Calculated properties

Compound & Case & Theory & Remark & Barrier to passage of the molecule through the surface layer, measured from the gas phase [eV] \\
\hline
H$_{2}$ on Al/Ni-terminated NiAl(110) with 8.5 preadsorbed Cl atoms/nm² & 0.94 nm² cell & RPBE//rev-vdW-DF2 & a rough estimate, and no saddle & 1.09 \\